{"compound": "Y₂P", "space_group": "P4/nmm", "method": "rMS-RPBEl", "ΔHf [eV atom⁻¹]": -0.95}
{"compound": "Ti₃Cu₄", "space_group": "I4/mmm", "method": "DFT-PBEsol", "net magnetization [μ_B/atom]": 0.05}
{"compound": "Pd₅CuIn₄", "space_group": "P4/mmm", "method": "DFT-PBEsol", "DOS near EF (about ±0.2 eV) [states/eV per atom]": 0.367}
{"compound": "HfSSe", "space_group": "C2/m", "system": "external pressure of 6 GPa", "method": "r2SCAN+D3(BJ)", "conduction-band effective mass [mₑ]": 0.47}
{"compound": "γ-SeO2", "space_group": "Pmc21", "system": "+3.6% shear strain between [001] and [100]", "method": "B1WC", "calculated VBM–CBM gap [eV]": 4.95}
{"compound": "PdInSb₄", "space_group": "P4/mmm", "method": "SevenNet-l3i5 (machine-learned potential)", "remark": "doubtful: it relaxed to a cell whose proportions differ from the given one's by over 8%", "lowest optical phonon frequency at Γ (imaginary shown as negative) [1/cm]": -62.16}
{"compound": "MgSbTe2I", "space_group": "C2/m", "method": "mBEEF", "volume per atom [Å3/atom]": 34.4}
{"compound": "Pb₂CdSnTe₄", "space_group": "R3m", "system": "uniaxially strained by -1.5% along [0001]", "method": "GW (G0W0@PBE)", "calculated VBM–CBM gap [eV]": 0.43}